{"compound": "Ge3Pb3C2", "space_group": "R3m", "method": "MACE-MPA-0 (machine-learned potential)", "volume [Å³ per atom]": 22.0}
{"compound": "CsBrF2", "space_group": "Pnnm, no. 58", "system": "under biaxial strain of +1.5% in the (010) plane, other dimensions fixed", "method": "hybrid DFT (HSE06)", "computed smallest direct gap [eV]": 5.272}
{"compound": "KPS2", "space_group": "P-3m1, no. 164", "method": "SCAN", "volume [Å³ per atom]": 21.4}
{"compound": "kesterite CuAgZnSnS4", "method": "DFT (PBEsol)", "formation energy [eV per atom]": -0.44}
{"compound": "ordered Sn0.75Ge0.25O2", "space_group": "Pmmm, no. 47", "method": "hybrid DFT (HSE06)", "volume [Å³ per atom]": 11.4}
{"compound": "KNaCa2Cl2Br4", "space_group": "Amm2", "method": "DFT (r2SCAN)", "volume [Å³ per atom]": 29.3}
{"compound": "Al3BN3P", "space_group": "P3m1, no. 156", "system": "at the lattice parameters of Ga3BN3P", "method": "DFT (r2SCAN)", "lowest optical phonon at the zone centre (negative if imaginary) [cm⁻¹]": 146.7}
{"compound": "ZrP2O6F2", "space_group": "P-3m1", "system": "+2% biaxial strain in the (0001) plane", "method": "DFT (LDA)", "energy relative to the unstrained cell [meV/atom]": 6.077, "mean in-plane stress, positive in tension [GPa]": 3.777}